r2SCAN+D3(BJ) run on ordered TlGaS₁.₅Te₀.₅ in P3m1, at p = 1 GPa finished: lattice parameter a = 3.874 angstrom, unit cell dimension c = 15.99 angstrom, mass density = 6.165 g/cm³, mean distance to the closest neighbouring atom = 2.541 angstrom, d_min(Ga–first shell) = 2.420 angstrom, maximum distance from Ga to its first-shell neighbors = 2.610 angstrom
r2SCAN+SOC run on Hf₂WTiSi₄ in Pmm2, using the Nb₂WTiSi₄ cell parameters finished: density of states N(E) averaged over approximately E_F ± 0.2 eV = 0.628 states/eV per atom